Simulation summary

Sc3SiSe (P21/m) by r2SCAN meta-GGA -> C44 48.6 GPa, C55 22.8 GPa, C66 67.1 GPa, C15 -7.1 GPa, C25 1.4 GPa, C35 -1.2 GPa
Sc₄SnBiN (Cmcm) by r2SCAN meta-GGA -> C44 26.6 GPa, C55 63.4 GPa, C66 26.6 GPa